DFT results

Ru2Al3 intermetallic (No. 139), Sb_Al center, energetically preferred site among the inequivalent ones
functional: RPBE on r2SCAN geometries
remark: not checked against measurements
Sb impurity formation energy, referenced to bulk Sb and bulk Al: 1.29 eV